When In<sub>3</sub>Al<sub>2</sub>As<sub>4</sub>Sb in R3m is calculated with r²SCAN, the V/N is 27.4 Å³ per atom.
When Ba<sub>3</sub>Lu<sub>2</sub>O<sub>7</sub> in I4/mmm (at 6 GPa) is calculated with r²SCAN, the V/N is 15.9 Å³ per atom.
When HfTiNbPd in P4mm is calculated with PBEsol, the V/N is 17.2 Å³ per atom.
We ran MACE-MPA-0 (machine-learned potential) on Bi2O2Te in I4/mmm (+0.8% biaxial strain in the (001) plane) and found that its V/N is 20.7 Å³ per atom.
We ran PET-MAD-S 1.6 (machine-learned potential) on InAlBP<sub>3</sub> in Cm (-1.2% uniaxial strain along [010]) and found that its V/N is 18.5 Å³ per atom.
When PdPtAgGa in I4/mmm (-1% biaxial strain in the (001) plane) is calculated with MACE-MPA-0 (machine-learned potential), the V/N is 15.7 Å³ per atom.
When MgLi5 in P-62m is calculated with SevenNet-0 (machine-learned potential), the V/N is 19.9 Å³ per atom.
When Fe<sub>3</sub>Si<sub>4</sub> in I4/mmm is calculated with r²SCAN, the V/N is 10.8 Å³ per atom.